First-principles data

| crystal | system | functional | remark | initial-state Zn 1s binding-energy shift (relative to its element's mean in the defect-free film) [eV] | initial-state Zn 1s binding-energy shift (relative to the same atom without the defect) [eV] |
|---|---|---|---|---|---|
| amorphous form of InGaZnO4 | Zn atom (bonded to 4 O; to 5 O without the defect; 2.58 Å from the defect) at an O vacancy (charge +2; the missing O was bonded to 1 In and 3 Zn; nearest metals Zn at 2.0 Å, Zn at 2.1 Å, In at 2.3 Å, Zn at 2.6 Å and In at 3.2 Å) | r²SCAN | not checked against measurements; a learned potential made the glass; without the cell's charged background, about 0.2 eV higher per unit of positive charge; with the core hole its sign may differ | 0.14 | 0.07 |